Crystal, System, Functional, Remark, Result
α-cristobalite SiO2(101) with a single-silanol density of 4.9 nm⁻², "band of the umbrella of CH3 bonded to N (mixed with the antisymmetric deformation of CH3 bonded to N; 7 modes per cell) at the reacting site after the step Hf-O-H* + Zr(NMe2)4 → Hf-O-Zr(NMe2)3* + HNMe2 (earlier: HfCl4 binds at O-H and loses Cl as HCl, then H2O replaces the grafted group's Cl with OH, releasing HCl (three times)), 1.6 nm² cell", r2SCAN+rVV10, such values missed their lab check in r2SCAN+rVV10; the product may have lower forms, harmonic wavenumber of the band's lowest mode 1418 cm-1; harmonic wavenumber of the band's highest mode 1456 cm-1
β-Si3N4(0001) with 6.0 NH2 and 6.0 NH per nm², "band of the Si-N stretch of NH2 bonded to Si (mixed with the motion of the slab's own bonds; 6 modes per cell) at the reacting site before the step N-MoF5* + N2H4 → N-MoF4(NHNH2)* + HF (earlier: MoF6 binds at N-H and loses F as HF; one surface proton had also moved), 1.5 nm² cell", r2SCAN+rVV10, "such values missed their lab check in r2SCAN+rVV10; less sure, as it couples to atoms that were held", harmonic wavenumber of the band's lowest mode 858 cm-1; harmonic wavenumber of the band's highest mode 895 cm-1; harmonic wavenumber (as seen by a field normal to the surface) 879 cm-1; harmonic wavenumber (as seen by a field parallel to the surface) 868 cm-1
"Ru(0001) + 1/4 ML O (hcp hollows, 2×2)", "band of the antisymmetric C-H stretch of CH3 bonded to Pt (4 modes per cell) at the reacting site after the step Pt(MeCp)Me3 → Pt(MeCp)Me2* + Me*, 1.0 nm² cell", r2SCAN+rVV10, such values missed their lab check in r2SCAN+rVV10; the product may have lower forms, harmonic wavenumber of the band's lowest mode 3084 cm-1; harmonic wavenumber of the band's highest mode 3125 cm-1
aminated monoclinic HfO2(001) with 3.8 bridging NH2 and 3.8 bridging OH per square nanometre, "band of the rock of CH3 bonded to Si (the highest in wavenumber of 3 such; 3 modes per cell) at the reacting site after the step N-H* + SiMe3(NMe2) → N-SiMe3* + HNMe2, 1.1 nm² cell", r2SCAN+rVV10, such values missed their lab check in r2SCAN+rVV10; the product may have lower forms, harmonic wavenumber of the band's lowest mode 845 cm-1; harmonic wavenumber of the band's highest mode 880 cm-1
"hydroxylated α-Al2O3(0001), with 15.3 bridging OH per nm²", "band of the O-H stretch of weakly hydrogen-bonded OH bonded to two Al (2 modes per cell) at the reacting site after the step O-H* + HfCl4 → O-HfCl3* + HCl, 1.4 nm² cell", r2SCAN+rVV10, such values missed their lab check in r2SCAN+rVV10; the product may have lower forms, harmonic wavenumber of the band's lowest mode 3728 cm-1; harmonic wavenumber of the band's highest mode 3738 cm-1